Computed values

Q: What does DFT-r2SCAN give for NiP2 (#58)?
A: The K_0 is 153 GPa.

Task: estimate the DFT-r2SCAN result for Mn5Ge2Si (Cmcm).
Answer: K_0 123 GPa

Task: estimate the r2SCAN+U result for Cs8Mo3O12(AsO4) (P-1).
Answer: K_0 22 GPa

Q: What does DFT-r2SCAN give for Li4Ta3NbO12 (R3)?
A: The K_0 is 129 GPa.

Task: estimate the r2SCAN+rVV10 result for Ba2SrBeO4 (C2/c).
Answer: K_0 82 GPa

Task: estimate the r2SCAN+rVV10 result for LaGdBi14Te16Se16 (P1).
Answer: K_0 31 GPa

Q: What does DFT-r2SCAN give for Zr6AlN (#148)?
A: The K_0 is 112 GPa.

Task: estimate the DFT-r2SCAN result for MgGa2N2 (P63/mmc).
Answer: K_0 151 GPa